Crystal, Case, Theory, Remark, Energy of the final state relative to the neutral passivated site alone and HF in the gas [eV]
Si•(O₂Si) dangling bond near the Si(110)/SiO₂ boundary, "1.4 Å into the amorphous SiO2 from interface 1, total charge 0, reaction: Si-H + HF → Si-F + H2", RPBE, one path at one site in one model; the products have a lower arrangement; not checked against measurements, -0.24
Si dangling bond back-bonded to two O atoms and one Si atom near the SiO₂/Si₀.₇₅Ge₀.₂₅(110) interface (Si₀.₇₅Ge₀.₂₅ strained to Si), "1.4 Å into the amorphous SiO2 from interface 1, total charge 0, reaction: Si-H + HF → Si-F + H2", HSE06, one path at one site in one model; the products have a lower arrangement; not checked against measurements, -0.72